Simulation summary

crystal & symmetry & system & functional & remark & result \\
\hline
Co₁₂W₂TaTi & Amm2, No. 38 & -0.75% biaxial strain in the (001) plane & GGA-PBEsol & - & density of states within about 0.4 eV of the Fermi level 0.958 states/eV per atom; energy relative to the unstrained cell 2.401 meV/atom; mean in-plane stress, positive in tension -4.489 GPa \\
TaW3S6Te2 & P-6m2 & -1.5% biaxial strain in the (0001) plane & PBE+D3(BJ) & - & density of states within about 0.4 eV of the Fermi level 0.208 states/eV per atom; energy relative to the unstrained cell 7.573 meV/atom; mean in-plane stress, positive in tension -4.092 GPa \\
Mo₅WC₆ & Amm2, No. 38 & -1.5% uniaxial strain along [001] & TPSS & - & density of states within about 0.4 eV of the Fermi level 0.208 states/eV per atom; energy relative to the unstrained cell 4.124 meV/atom; uniaxial stress, positive in tension -8.545 GPa \\
AlCu₉PtIr & Imm2, No. 44 & -1.5% biaxial strain in the (001) plane & DFT-LDA & - & density of states within about 0.4 eV of the Fermi level 0.383 states/eV per atom; energy relative to the unstrained cell 2.454 meV/atom; mean in-plane stress, positive in tension -2.255 GPa \\
Ti2Al3C4 & P63/mmc & +0.5% biaxial strain in the (11-20) plane & GGA-PBE & - & density of states within about 0.4 eV of the Fermi level 0.165 states/eV per atom; energy relative to the unstrained cell 0.626 meV/atom; mean in-plane stress, positive in tension 1.905 GPa \\
Sn4S3Te5 & Pm & - & r2SCAN meta-GGA & - & density of states within about 0.4 eV of the Fermi level 0.236 states/eV per atom \\
KCo2Zn9 & P6/mmm & at 6 GPa & LAK & - & density of states within about 0.4 eV of the Fermi level 0.592 states/eV per atom \\
TaNb3Se8 & Cmmm & - & r2SCAN meta-GGA & - & density of states within about 0.4 eV of the Fermi level 0.585 states/eV per atom \\
Ge₃Si₃C & Cm, No. 8 & -2% uniaxial strain along [001] & DFT-LDA & - & density of states within about 0.4 eV of the Fermi level 0.069 states/eV per atom \\
SnSi11 & P3m1 & - & GGA-PBEsol & - & density of states within about 0.4 eV of the Fermi level 0.082 states/eV per atom \\
Mn₂CdTe₃ & P3m1, No. 156 & +2% uniaxial strain along [0001] & r2SCAN meta-GGA & - & density of states within about 0.4 eV of the Fermi level 0.122 states/eV per atom; largest spin moment on one atom 4.317 μB \\
Ni₃Ga₃P₄Cl₄ & Imm2, No. 44 & - & r2SCAN+rVV10 & - & density of states within about 0.4 eV of the Fermi level 0.277 states/eV per atom \\
VNb₃O₈ & C222, No. 21 & - & BLYP & - & density of states within about 0.4 eV of the Fermi level 0.302 states/eV per atom; spin polarisation near the Fermi level -15.95 %; largest spin moment on one atom 0.728 μB \\
CoCuAl & Pm & at 7.5 GPa & PBE+D2 & - & density of states within about 0.4 eV of the Fermi level 0.800 states/eV per atom; spin polarisation near the Fermi level -39.57 %; largest spin moment on one atom 0.973 μB \\
InTa₄Te₄Se₄ & F4̄3m, No. 216 & - & r2SCAN meta-GGA & doubtful: the average over energy may be far from the value at the Fermi level itself, and can even change the other way & density of states within about 0.4 eV of the Fermi level 0.602 states/eV per atom \\
TiVO4 & Pnc2 & -3.6% biaxial strain in the (100) plane & GGA-PBEsol & - & density of states within about 0.4 eV of the Fermi level 0.426 states/eV per atom; spin polarisation near the Fermi level 90.19 %; largest spin moment on one atom 0.930 μB; energy relative to the unstrained cell 33.91 meV/atom; mean in-plane stress, positive in tension -15.53 GPa \\
Zr₄Hf₃N₇ & C2/m, No. 12 & +3% biaxial strain in the (100) plane, other dimensions held & GGA-PBE & - & density of states within about 0.4 eV of the Fermi level 0.348 states/eV per atom; energy relative to the unstrained cell 36.70 meV/atom; mean in-plane stress, positive in tension 15.61 GPa \\
Al₅Cr & P6₃22, No. 182 & +1.5% biaxial strain in the (0001) plane & GGA-PBE & - & density of states within about 0.4 eV of the Fermi level 0.333 states/eV per atom; energy relative to the unstrained cell 4.749 meV/atom; mean in-plane stress, positive in tension 3.391 GPa \\
InBP₂ & P3m1, No. 156 & - & optB88-vdW & - & density of states within about 0.4 eV of the Fermi level 0.096 states/eV per atom \\
AlB₂N₃ & P3m1, No. 156 & - & r2SCAN meta-GGA & doubtful & density of states within about 0.4 eV of the Fermi level 0.169 states/eV per atom \\
Si6C5Ge & P3m1 & at 3 GPa & DFT-LDA & - & density of states within about 0.4 eV of the Fermi level 0.141 states/eV per atom \\
MoWO₄ & P4̄2₁m, No. 113 & - & GGA-PBEsol & - & density of states within about 0.4 eV of the Fermi level 0.261 states/eV per atom \\
AuAg2Cu2In7 & P2 & -2% biaxial strain in the (001) plane & r2SCAN+D3(BJ) & - & density of states within about 0.4 eV of the Fermi level 0.333 states/eV per atom \\
Mo₂Nb₂SSe₇ & P3m1, No. 156 & -1% biaxial strain in the (0001) plane & PBE+D3(BJ) & - & density of states within about 0.4 eV of the Fermi level 0.393 states/eV per atom; energy relative to the unstrained cell 2.855 meV/atom; mean in-plane stress, positive in tension -2.160 GPa \\
InBN2 & R3 & - & RPBE+D3 & - & density of states within about 0.4 eV of the Fermi level 0.055 states/eV per atom \\
Ni₂Pt₂Co₂RuMn & P4/mmm, No. 123 & - & GGA-PBEsol & - & density of states within about 0.4 eV of the Fermi level 1.153 states/eV per atom; spin polarisation near the Fermi level -7.59 %; largest spin moment on one atom 3.387 μB \\
AlPt & P4/mmm, No. 123 & - & TPSS & - & density of states within about 0.4 eV of the Fermi level 0.332 states/eV per atom \\
Mo₃TaS₈ & P6̄m2, No. 187 & +4.5% biaxial strain in the (0001) plane, other dimensions held & vdW-DF-cx & - & density of states within about 0.4 eV of the Fermi level 0.198 states/eV per atom; energy relative to the unstrained cell 58.54 meV/atom; mean in-plane stress, positive in tension 10.61 GPa \\
Li₂TiO₃ (lithium metatitanate) & C2/m, No. 12 & C2/m order with 39% unlike pairs & GGA-PBE & doubtful & density of states within about 0.4 eV of the Fermi level 0.348 states/eV per atom \\
HfVSiGe & Cm & - & GGA-PBEsol & - & density of states within about 0.4 eV of the Fermi level 0.726 states/eV per atom \\
FeGeSi & Ima2, No. 46 & spins alternating (100) planes & GGA-PBE & doubtful & density of states within about 0.4 eV of the Fermi level 0.804 states/eV per atom \\
Ti₃CN₂ & C2/m, No. 12 & - & GGA-PBEsol & - & density of states within about 0.4 eV of the Fermi level 0.346 states/eV per atom \\